Computed values

ordered Sn0.25Si0.25Ge0.5 (P3m1) (P3m1 order with 17% unlike pairs) was studied in DFT (PBEsol), where its formation energy per atom equals 0.08 eV per atom.